DFT-PBEsol run on MoTe4Br, isolated sheet finished: min. optical phonon freq. at Γ (imag. as negative) = 11.59 cm⁻¹
PBE+D3(BJ) run on 1T-HfS2 (space group P-3m1), +2% uniaxial strain along [1-100], other dimensions held finished: min. optical phonon freq. at Γ (imag. as negative) = 146.3 cm⁻¹, average high-frequency dielectric constant = 8.719, long-wavelength index of refraction (isotropic average) = 2.953; vs measured: unstrained HfS2 (CdI2 type, P-3m1): electronic permittivity = 6.2 (in the basal plane, 298 K, infrared reflectance); unstrained HfS2 (P-3m1): refractive index = 2.49